Simulation summary

## gas-phase ion-pair formation e⁻ + InH2(NMe3) → InH2⁻ + NMe3⁺ + e⁻
B2GP-PLYP-D3(BJ)//ωB97X-D3(BJ) results
remark: not checked against measurements
thermochemical threshold energy at 0 K: 7.21 eV

## gas-phase negative-ion formation process NiF + e⁻ → F + Ni⁻
ωB97M-V//ωB97X-D3(BJ) results
remark: not checked against measurements
thermochemical threshold energy at 0 K: 3.43 eV